Calculated properties

According to HSE06 on r²SCAN geometries, an O atom (bonded to 4 In; 3.24 Å from the defect) at an O vacancy (charge 0; the missing O was bonded to 4 In; nearest metals In at 1.6 Å, In at 2.1 Å, In at 2.1 Å and In at 2.7 Å) in amorphous In$_2$O$_3$ (remark: such values missed their lab check; a learned potential made the glass; it may ionize in a larger cell) has a C_Q (e²qQ/h) of ¹⁷O of -3.36 MHz.
According to CCSD(T)//PBE0-D3(BJ), the gas-phase reaction PdCp(allyl) + H2O → PdCp(OH) + propene (remark: not checked against measurements; the saddle lies below the separated products; the products need a change of spin; the barrier from the reactants' complex may be much higher) has a single-step enthalpy barrier at 298 K from separated reactants of 114.9 kJ mol⁻¹.
At the scalar-relativistic PBE0 level, a two-atom system of uncharged Ge and Mo in free space (lowest electronic state found, head-on collision, vs. center-of-mass energy) (remark: not checked against measurements) shows a distance of closest approach r$_0$ at E = 1000 eV of 0.616 Å and a distance of closest approach r$_0$ at E = 3000 eV of 0.4416 Å.
At the HISS level, Pd on Zn's site in wurtzite ZnO (P63mc) (net spin 2 μB at charge +2 and 3 μB at charge +1) (remark: this method missed its lab check) shows a (2+/+) level relative to the valence band maximum of 0.30 eV and a (2+/+) level's depth below the conduction band minimum of 3.16 eV.